Calculated properties

gaseous Se(OH)(OtBu), name: (tert-butoxo)(hydroxo)selenium by B2GP-PLYP-D3(BJ)//ωB97X-D3(BJ) (remark: not checked against measurements) → first vertical ionization energy 8.48 eV, IP_ad 8.01 eV, adiabatic electron affinity Eea 0.76 eV, anion vertical electron detachment energy (VEDE) 2.88 eV